crystal; symmetry; case; functional; remark; result; experimental value
beta-MoB2; R-3m; -; rev-vdW-DF2; -; N(E) within ~0.2 eV of EF 0.312 states/eV per atom; -
2H-aluminium phosphide; -; -; DFT-LDA; -; V/N 20.1 Å³/atom; -
rocksalt strontium selenide; -; -; DFT (PBE); -; "hole effective mass (harmonic mean over directions) 0.435 mₑ; polycrystalline shear modulus in the Voigt-Reuss-Hill approximation 27.13 GPa; VRH-averaged elastic modulus E 66.75 GPa; C11 93.02 GPa; C12 15.33 GPa"; -
B2NP; P3m1; pressurized to 1.5 GPa; revPBE; -; V/N 8.9 Å³/atom; -
Mg2PI; R-3m; -; HSE06@PBE; -; theoretical band gap 1.63 eV; -
ordered Mg0.5Zn0.5Se; R-3m; -; PET-MAD-S 1.6 (machine-learned potential); without LO-TO splitting; highest Γ-point phonon frequency 276 cm-1; -
CdV3N; Pm-3m; -; DFT (PBE); doubtful: it includes the strain energy of another functional's geometry; formation energy per atom -0.35 eV/atom; -
L12 Ni3Ge; Pm-3m; -; DFT (PBEsol); -; formation energy per atom -0.35 eV/atom; formation enthalpy -117 kJ/mol
cobalt arsenide; P63/mmc; -; DFT-LDA; -; lowest zone-centre optic mode frequency (negative when imaginary) 142.4 cm-1; -
molybdenum phosphide; P-6m2; uniaxial strain ∥ [1-100]: +0.75%; PET-OMAD-S (machine-learned potential); -; "total energy per atom referenced to zero strain 0.504 meV atom⁻¹; uniaxial normal stress (compression negative) 1.519 GPa"; -
PtRb2Se2; Immm; -; HSE06@PBE; -; theoretical band gap 2.01 eV; -
AlBN2; P-4m2; -; PBEsol on HSE06 bands + spin-orbit coupling; -; "orientation-averaged electron mobility at room temperature 663.7 cm² V⁻¹ s⁻¹; μn (⊥ c, T = 300 K) 779.2 cm² V⁻¹ s⁻¹; c-axis electron mobility μn (300 K) 432.6 cm² V⁻¹ s⁻¹; average in-plane electron mobility at room temperature (strain plane) 605.9 cm² V⁻¹ s⁻¹; mobility of electrons along the normal to the strained plane at room temperature 779.2 cm² V⁻¹ s⁻¹; hole mobility μh at room temperature (averaged over directions) 91.53 cm² V⁻¹ s⁻¹"; -